DFT results

With r²SCAN+rVV10, we obtain for SrCoS2O8 (C2/m, monoclinic) (at the lattice parameters of BaCoS2O8) a net magnetic moment of 0.25 μB per atom.

Calculations on PtSSe (R-3m, rhombohedral) with rev-vdW-DF2 (remark: without LO-TO splitting) yield a highest zone-center phonon frequency of 331 cm⁻¹.

Calculations on Cs2Hg3Hf2S8 (P-1, triclinic) with HSE12s (remark: doubtful) yield a hole mass (harmonic mean over directions) of 1.725 m_e.

With HSE06+D3, we obtain for NaAlP2Se3S3 (P1, triclinic) a highest zone-centre vibration of the computed cell of 564.5 cm⁻¹ and an energy of mixing from NaAlP2Se6 and NaAlP2S6 in the C2 structure of 5.815 meV/atom.

Calculations on K2Ag2SeTe (P-6m2) with N12 yield a volume of 29.7 Å³ per atom.

With HSEsol, we obtain for PrAuPb (P6_3mc, hexagonal) a net magnetic moment of 0.68 μB per atom.

Calculations on Rb2K2BeAsP (R3m, rhombohedral) (under uniaxial strain of -2% in the [11-20] direction) with r²SCAN0 yield a calculated band gap of 2.33 eV.

Calculations on ZnIr2Ga (Fm-3m, cubic) with HSE06 hybrid DFT yield a density of states within about 0.2 eV of the Fermi level of 0.177 states/eV per atom and a mean Fermi velocity of 13.15 10⁵ m/s.